{"formula": "Al₅B₂P₂As₅", "sg": "R3m, no. 160", "case": "biaxially strained by +2% in the (0001) plane", "xc": "GGA-PBEsol", "remark": "doubtful: the gap is so narrow that the bands may be inverted", "harmonic mean of the directional hole effective masses [m_e]": 0.247}
{"formula": "ScOBr", "sg": "Pmmn, no. 59", "xc": "rVV10", "remark": "doubtful", "harmonic mean of the directional hole effective masses [m_e]": 1.589}
{"formula": "Sc₆WO₁₂", "sg": "R3̄, no. 148", "case": "biaxially strained by -2.4% in the (0001) plane", "xc": "r²SCAN", "harmonic mean of the directional hole effective masses [m_e]": 1.234, "average in-plane stress (tensile positive) [GPa]": -8.838}
{"formula": "Cd₃S₂Te", "sg": "Cm, no. 8", "case": "biaxially strained by +3% in the (001) plane", "xc": "r²SCAN", "harmonic mean of the directional hole effective masses [m_e]": 0.321, "energy relative to the unstrained structure [meV/atom]": 12.78, "average in-plane stress (tensile positive) [GPa]": 2.490}
{"formula": "Pb₂Zn₅S₇", "sg": "R3m, no. 160", "xc": "GGA-PBEsol", "remark": "doubtful: the gap is so narrow that the bands may be inverted", "harmonic mean of the directional hole effective masses [m_e]": 2.570}
{"formula": "Al5GaN5As", "sg": "P1", "case": "+2.4% biaxial strain in the (001) plane, other dimensions held", "xc": "r2SCAN+D3(BJ)-ATM", "harmonic mean of the directional hole effective masses [m_e]": 0.748, "energy relative to the unstrained structure [meV/atom]": 16.87, "average in-plane stress (tensile positive) [GPa]": 8.890}
{"formula": "Ba₂SnOS₃", "sg": "Immm, no. 71", "xc": "AM05", "remark": "doubtful", "harmonic mean of the directional hole effective masses [m_e]": 0.676}
{"formula": "MgMoN2", "sg": "P63/mmc", "case": "-1.5% biaxial strain in the (0001) plane", "xc": "r²SCAN", "harmonic mean of the directional hole effective masses [m_e]": 0.436}
{"formula": "C₁₄H₁₂O₈S₄", "sg": "P1̄, no. 2", "case": "at 1.5 gigapascals", "xc": "LDA", "harmonic mean of the directional hole effective masses [m_e]": 1.772}
{"formula": "ZrSnPtS6", "sg": "P3m1", "xc": "LDA", "harmonic mean of the directional hole effective masses [m_e]": 1.556}
{"formula": "MnGeO₂", "sg": "Cmc2₁, no. 36", "case": "biaxially strained by +1% in the (010) plane", "xc": "r2SCAN+rVV10", "harmonic mean of the directional hole effective masses [m_e]": 1.727, "maximum site-projected spin moment [μ_B]": 4.383, "energy relative to the unstrained structure [meV/atom]": 1.025, "average in-plane stress (tensile positive) [GPa]": 1.360}
{"formula": "Mg₂TaN₃", "sg": "Cmce, no. 64", "xc": "WC", "harmonic mean of the directional hole effective masses [m_e]": 1.254}
{"formula": "2H-WTe₂", "case": "at 1 gigapascals", "xc": "LAK", "harmonic mean of the directional hole effective masses [m_e]": 0.447, "median optical transition energy [eV]": 3.772}
{"formula": "Ca₂AuO₂Cl", "sg": "R3̄m, no. 166", "case": "biaxially strained by -1% in the (0001) plane", "xc": "r²SCAN", "remark": "doubtful", "harmonic mean of the directional hole effective masses [m_e]": 7.722}
{"formula": "Cs2CdGeO4", "sg": "I-4", "xc": "LDA", "remark": "doubtful", "harmonic mean of the directional hole effective masses [m_e]": 2.573}
{"formula": "CsMg4SbAs2", "sg": "P4/mmm", "case": "+2% biaxial strain in the (100) plane", "xc": "LDA", "harmonic mean of the directional hole effective masses [m_e]": 0.335, "energy relative to the unstrained structure [meV/atom]": 4.285, "average in-plane stress (tensile positive) [GPa]": 1.236}
{"formula": "C₃H₆N₆O₅", "sg": "P2₁/c, no. 14", "xc": "r2SCAN+D3(BJ)", "remark": "doubtful", "harmonic mean of the directional hole effective masses [m_e]": 7.149}
{"formula": "Mg₂Hg₃ZnS₆", "sg": "P3m1, no. 156", "case": "at 0.5 gigapascals", "xc": "mBJ", "harmonic mean of the directional hole effective masses [m_e]": 0.566}
{"formula": "Ba₃SSe₂", "sg": "P3̄m1, no. 164", "xc": "r²SCAN", "harmonic mean of the directional hole effective masses [m_e]": 0.571}
{"formula": "C14H12N2S4", "sg": "P-1", "case": "at 2 GPa", "xc": "rVV10", "harmonic mean of the directional hole effective masses [m_e]": 4.000}
{"formula": "KLiCrO₄", "sg": "I4̄, no. 82", "case": "biaxially strained by +1% in the (001) plane", "xc": "vdW-DF-C09", "remark": "doubtful", "harmonic mean of the directional hole effective masses [m_e]": 5.958}
{"formula": "Cs2ZnSi", "sg": "Cmcm", "case": "-3% biaxial strain in the (001) plane", "xc": "LDA", "harmonic mean of the directional hole effective masses [m_e]": 0.521}
{"formula": "CaPb₄Te₅", "sg": "I4/m, no. 87", "xc": "r²SCAN", "harmonic mean of the directional hole effective masses [m_e]": 0.217, "median optical transition energy [eV]": 2.611}
{"formula": "C₁₇H₂₂B₁₀", "sg": "P1̄, no. 2", "case": "at 1.5 gigapascals", "xc": "HSE06+D3(BJ)", "remark": "doubtful", "harmonic mean of the directional hole effective masses [m_e]": 3.070}